First-principles data

Crystal & System & Theory & Remark & Result \\
\hline
cubic diamond (C) & Mo$_{C}$, charge +1, spin 1/2, about C2v symmetry, nucleus: C with 4 C at 1.54 to 1.56 Å, 2.94 Å from the atom with the most spin, mean of 4 alike & DD-PBE0 on HSE06 geometries & - & isotropic ¹³C hyperfine coupling constant 0.99 MHz; b(¹³C) (where A∥ = a + 2b) 0.77 MHz; net unpaired spin inside the atomic Voronoi polyhedron 0.002 electrons \\
4H-SiC & Pt$_{Si}$, 4H polytype, charge 0, spin 1, on the hexagonal site of Si, about Cs symmetry, nucleus: C with 3 Si at 1.85 to 1.90 Å and 1 Pt at 2.03 Å, 2.03 Å from the atom with the most spin, mean of 2 alike & r2SCAN on HSE06 geometries & the ground state is unsure; in a test radical the isotropic part was over 25% off the all-electron value & isotropic ¹³C hyperfine coupling constant 7.09 MHz; b(¹³C) (where A∥ = a + 2b) 4.64 MHz \\